Simulation summary

near-interface O vacancy at Al2O3 on cation-terminated In0.5Ga0.5As(001), 0.8 Å into the amorphous Al2O3 from interface 2, the lower cation-terminated (001) face of In0.5Ga0.5As against Al2O3, at a site bonded to 1 Al + 1 Ga + 1 In
functional: HSE06 hybrid DFT
remark: one site in one model; one charge is only metastable; includes a wider rearrangement of the stack; this method missed its lab check; includes rebonding
vertical level above valence band of In0.5Ga0.5As (charge -1 to 0): 0.16 eV
relaxation energy after the vertical transition (charge -1 to 0): 0.83 eV
mass-weighted displacement ΔQ between the charge states (0/-1): 10.6 amu^½ Å